Crystal  Symmetry  Method  Electronic density of states near the Fermi level (within about 0.4 eV) [states/eV per atom]
AlAs2AuLi2  R3m  DFT-PBEsol  0.131